First-principles data

Pt4TiEu3 (space group P4/mmm, no. 123) by DFT-PBEsol => ΔEf -0.85 eV atom⁻¹
AlIrY (space group P-62m, no. 189) by SevenNet-l3i5 (machine-learned potential) => ΔEf -0.94 eV atom⁻¹
CdCu2SiTe4 (space group Aem2, no. 39) by PBEsol+D3(BJ) => ΔEf -0.04 eV atom⁻¹
Cd2GeTe4 (space group I-42m, no. 121) by MACE-MPA-0 (machine-learned potential) => ΔEf -0.28 eV atom⁻¹